Computed values

Formula; Symmetry; Functional; Near-Fermi-level density of states (DOS, window half-width ≈ 0.4 eV) [states/eV per atom]
Pd7Cu; Fm-3m; MS-B86bl; 1.346